Formula, Space group, System, Functional, Remark, Result
double perovskite CoO₆Sr₂Te, -, -, r2SCAN+U, -, maximum phonon frequency 745 1/cm; mean phonon frequency 319 1/cm; Debye characteristic temperature from the first moment of the phonon spectrum 612 K; largest gap in the phonon spectrum 81 1/cm; zero-point energy (ZPE) 59.3 meV per atom; cv at 298 K 0.435 kJ/(kg K)
NbP₂S₈, Cmce, at 300 K, r2SCAN+rVV10, -, 100 × F_cubic/F_harmonic at classical thermal displacements 15; percentage of the inverse lifetime of heat-carrying phonons due to four-phonon collisions 16; percentage contribution of tunneling to thermal conductivity 12
TmAl, Pbcm, -, r²SCAN, -, superconducting gap Δ neglecting 4f magnetic moments 0.027 meV; superconducting penetration depth λL (4f moments omitted) 93 nm; ξ (no 4f moments) 1600 nm; Sommerfeld constant γ including the electron-phonon factor (1 + λ) 4.1 mJ/(K² mol of formula units); total DOS at the Fermi level (both spins) 0.63 per eV per atom; ħΩ_p 2.5 eV
AgBi2S3Cl, P21/m, -, r²SCAN, -, energy above the hull (EAH) 0.0 meV per atom; crystal binding energy relative to isolated atoms 3.04 eV/atom; ρ 6.59 g/cc; formation enthalpy with spin-orbit coupling -0.434 eV/atom
YIrSn, Pnma, -, r²SCAN, -, u_rms(Sn) along a at 298 K 0.090 Å; b-axis RMS displacement of Sn at 298 K 0.075 Å; rms displacement of Sn along c at 298 K 0.077 Å
As₂Ba₂Mg, Ibam, -, r2SCAN and r2SCAN+rVV10, -, ε∞ 8.05; vibrational part of the static dielectric constant 11.2; refractive index (RI) 2.84; double refraction 0.200; below-gap reflectance 0.229; electronic part of the polarisability (αel) 26.5 Å³ per formula unit
NASICON-type Na₄O₁₂Si₃Zr₂, -, -, r²SCAN, -, Fröhlich polaron constant α of conduction electrons 2.87; e⁻ polaron binding energy 191 meV; m*_pol (electron) 0.94 m_e; Fröhlich electron-phonon coupling parameter for holes 6.02; average LO phonon energy 64 meV
BaGdAuSe3, Cmcm, -, HSE06, -, ε∞ 7.03; refractive index (RI) 2.65; double refraction 0.164; below-gap reflectance 0.205; electronic part of the polarisability (αel) 25.5 Å³ per formula unit
CaGe₄O₁₂Y₂, Cmme, at 600 K, r²SCAN, -, frequency at which the normalised accumulated lattice thermal conductivity reaches 50% 57 1/cm; frequency at which the normalised accumulated lattice thermal conductivity reaches 90% 288 1/cm
IInTe, P2₁/c, at 300 K, r2SCAN+rVV10, -, median group velocity of heat-carrying phonons along the direction of lowest thermal conductivity 0.56 km s⁻¹; median lifetime of heat-carrying phonons along the direction of lowest thermal conductivity 9.3 ps
HLa₂NTe, I4̄m2, at 600 K, r²SCAN, -, phonon frequency at 50% of cumulative κ_lat (grain size 100 nm) 66 1/cm; phonon frequency at 90% of cumulative κ_lat (grain size 100 nm) 140 1/cm
celsian (barium aluminosilicate), -, at 300 K, r²SCAN, -, frequency at which the normalised accumulated lattice thermal conductivity reaches 50% 57 1/cm; frequency at which the normalised accumulated lattice thermal conductivity reaches 90% 391 1/cm
Rb3CrF7, P4/mbm, -, r2SCAN+U, without LO-TO splitting, highest phonon wavenumber at q = 0 (without LO–TO splitting) 645 1/cm
Ca2MnWO6, P21/c, -, HSE06, -, ε∞ 4.39; refractive index (RI) 2.09; double refraction 0.030; below-gap reflectance 0.125; electronic part of the polarisability (αel) 15.2 Å³ per formula unit
Ni₂Pd₂Sb₄Zr₃, Pm, p-type carriers, r2SCAN+SOC, "The undoped crystal's own electrons and holes change the coefficient by 10 μV/K or more up to 10²¹ per cm³ at 300 K, up to 10²¹ at 600 K and up to 10²¹ at 900 K, and the second set's often at heavier doping and lower temperature too. Those values, of which some even have their sign reversed, hang on the overlap, and on giving electrons and holes the same relaxation time. HSE06 gives these bands no gap", thermopower at 300 K for a doping level of 1e+18 cm⁻³ -23 μV/K; thermopower at 300 K for a doping level of 1e+19 cm⁻³ -23 μV/K; thermopower at 300 K for a doping level of 1e+20 cm⁻³ -22 μV/K; thermopower at 300 K for a doping level of 1e+21 cm⁻³ 1 μV/K
ordered BaSe₁.₅S₀.₅, P1, -, HSE06+SOC, -, intrinsic S at 900 K -786 μV/K